DFT results

## InAlP2 (P-4m2) with O replacing 6.25% of the P atoms, i.e. 1.4×10²¹ O atoms per cm³, ordered alloy, periodic array of neutral dopants, at the undoped r2SCAN lattice, site symmetry mm2
DFT-r2SCAN results
remark: not checked against measurements
mean NN distance d_NN of O: 2.359 Å
length of the shortest bond to oxygen: 1.785 Å
d_max(O–NN): 2.933 Å
displacement of the O atom from its ideal lattice site: 0.70 Å
M_tot per dopant: 0.99 Bohr magnetons
average distance from the original host atom to its nearest neighbors before substitution: 2.463 Å